Simulation summary

- amorphous oxide with a metal composition of In:Ga:Zn = 1:1:2, Zn atom (bonded to 4 O at 1.91 to 2.04 Å), defect-free quenched configuration #5: HSE06 on r2SCAN geometries (remark: such values missed their lab check; a learned potential made the glass) ⁶⁷Zn quadrupolar coupling constant C_Q -13.6 MHz
- the gas-phase reaction Pb(NMe2)4 → Pb(NMe2)3 + NMe2: a collision-limit estimate on PBE0-D3(BJ) (remark: not checked against measurements) upper bound on log10(k∞/s⁻¹) at 200 °C 12.9
- bare (100) face of TiN, reaction Mo(NMe2)4 → C8H23MoN4* + H* (by C-H scission, on the surface's metal atoms; Mo(NMe2)4 = tetrakis(dimethylamido)molybdenum) at a full inhibitor layer of aniline (bound by aniline → C6H6N* + ½ H2; 4.5 per nm²), less one molecule per cell,, supercell area 1.78 nm², p_gas = 10 Pa: transition-state theory on optB88-vdW//r2SCAN+rVV10 (remark: not checked against measurements; assumes that the H is carried off; from a constrained structure, not a true saddle; other bonds change too; with estimated vibrations) log10 of the net rate per site in s⁻¹ at 150 °C, ignoring competing reactions -15.7, log10 of the net rate per site in s⁻¹ at 250 °C, ignoring competing reactions -14.0, log10 of the net rate per site in s⁻¹ at 350 °C, ignoring competing reactions -12.8
- aqueous [Ni(OH)3(H2O)3], octahedral, doublet: ωB97M-V/SMD//B3LYP-D4 with no outer waters smallest Wiberg bond order among the Ni–OH bonds 0.42, WBI_max(Ni–OH) 0.52, lowest Ni–OH2 Wiberg bond index 0.15, max Wiberg BO for Ni–aqua bonds 0.20
- MoOCl4(ads) → MoOCl3(ads) + Cl(ads) on the Mo(110) surface: r2SCAN+rVV10//rev-vdW-DF2 (remark: this method puts whole depositions too far uphill) reaction energy E_rxn, non-interacting separate adsorbates -1.11 eV
- reaction Rh(C2H4)2(acac)(g) → Rh(s) + 17/4 C(s) + CO2(g) + 15/4 CH4(g), acac: acetylacetonate: optB88-vdW//rev-vdW-DF2 (remark: this method missed its lab check, putting depositions too far uphill) ΔE_el for the reaction -3.87 eV, thermodynamic driving force as ΔG of reaction at 200 °C, each gas at 1 bar -6.32 eV, thermodynamic driving force as ΔG of reaction at 300 °C, each gas at 1 bar -6.78 eV, thermodynamic driving force as ΔG of reaction at 400 °C, each gas at 1 bar -7.22 eV
- amorphous ternary oxide containing indium and gallium in a mole ratio of 1 to 1, O atom (bonded to 1 In and 2 Ga; 2.82 Å from the defect) at interstitial H (charge -1; as a hydroxyl; nearest metals Ga at 2.4 Å, Ga at 2.5 Å, In at 2.7 Å, In at 2.7 Å and Ga at 2.7 Å): LAK on r2SCAN geometries (remark: such values missed their lab check; a learned potential made the glass; metals trap two of the electrons, and in HSE06 such forms are almost never as stable as charge +1; includes a lasting rearrangement of the glass) electric quadrupole coupling constant C_Q of the O-17 nucleus 5.05 MHz
- an isolated pair of neutral Co and Ge atoms, lowest electronic state found, spin-unrestricted: scalar-relativistic r2SCAN spin-squared expectation value ⟨S²⟩ at 0.25 Å 0.76, spin-squared expectation value ⟨S²⟩ at 0.3 Å 3.75, spin-squared expectation value ⟨S²⟩ at 0.35 Å 0.75, spin-squared expectation value ⟨S²⟩ at 0.4 Å 0.76, spin-squared expectation value ⟨S²⟩ at 0.45 Å 0.76, spin-squared expectation value ⟨S²⟩ at 0.5 Å 0.76